## MoGeC2 in P3m1, +4.5% uniaxial strain along [0001]
DFT-LDA results
N(E) within ~0.2 eV of EF: 0.430 states/eV per atom

## rhombohedral NiCu2Al intermetallic in R-3m, ε_[0001] = +0.75%, uniaxial
GGA-PBEsol results
length of lattice vector a: 2.603 Å
lattice constant c: 24.53 Å
density ρ: 7.366 g/cm3
average nearest-neighbor distance ⟨dNN⟩: 2.516 Å
shortest Cu–X distance (X in the first shell): 2.495 Å
maximum first-shell bond length around copper: 2.603 Å

## tetragonal hafnium zirconium tin oxide (Hf2ZrSnO8) in I-42m
r²SCAN results
reciprocal of the direction-averaged inverse hole effective mass: 1.601 m₀

## monoclinic indium gallium yttrium nitride (In2GaYN4) in Pm, under 3 GPa
optB88-vdW results
average volume per atom: 15.3 Å³ per atom

## cubic Be2HfCo intermetallic in Fm-3m
DFT-LDA results
remark: doubtful: it includes the strain energy of another functional's geometry
formation energy from the elements: -0.16 eV atom⁻¹

## Y3Sc2InN6 in Pm, +3.6% shear strain between [100] and [010]
GGA-PBEsol results
reciprocal of the direction-averaged inverse hole effective mass: 0.428 m₀
E_strained − E_unstrained: 6.544 meV atom⁻¹
τ_shear: 4.471 GPa

## rhombohedral nickel oxide (NiO) in R-3m, +2.4% axial strain along [0001] at fixed cross-section
GGA-PBEsol results
average nearest-neighbor distance ⟨dNN⟩: 2.076 Å
shortest Ni–X distance (X in the first shell): 2.076 Å
maximum first-shell bond length around nickel: 2.076 Å

## orthorhombic FeSbO4 in F222
GGA-PBE results
largest atomic spin magnetic moment: 3.597 μ_B

## tetragonal ordered Ta0.6Nb0.4C in I4/mmm
PET-MAD-S 1.6 (machine-learned potential) results
average volume per atom: 11.2 Å³ per atom

## monoclinic ordered In0.625Al0.375N in C2/m
r²SCAN results
average distance from the In site to its 6 nearest neighbors: 2.295 Å

## hexagonal zirconium molybdenum nitride (ZrMoN2) in P-6m2
MACE-MPA-0 (machine-learned potential) results
Voigt–Reuss–Hill shear modulus: 120.1 GPa
polycrystalline Young's modulus (Hill): 319.8 GPa
elastic stiffness coefficient c11: 471.7 GPa
elastic stiffness coefficient c12: 215.8 GPa
elastic stiffness coefficient c13: 222.2 GPa
elastic stiffness coefficient c33: 601.9 GPa

## tetragonal lanthanum scandium aluminum oxide (La2ScAlO6) in P4/mmm, under 5 GPa
SevenNet-l3i5 (machine-learned potential) results
average volume per atom: 11.9 Å³ per atom

## PbSi4C3Ge2 in R3m, at 4 GPa
r²SCAN+rVV10 results
length of lattice vector a: 3.126 Å
lattice constant c: 51.62 Å
density ρ: 5.712 g/cm3
average nearest-neighbor distance ⟨dNN⟩: 2.074 Å
shortest Pb–X distance (X in the first shell): 2.376 Å
maximum first-shell bond length around lead: 2.376 Å

## monoclinic AlB2N2As in Cm
revPBE+D3(BJ) results
formation energy from the elements: -0.49 eV atom⁻¹

## TaW3CN3 in P3m1
PET-OMat-S (machine-learned potential) results
bulk elastic modulus: 347 GPa

## orthorhombic GaAlPAs in Pmm2, ε_[010] = -1.6%, uniaxial
rSCAN results
electron effective mass: 0.34 m₀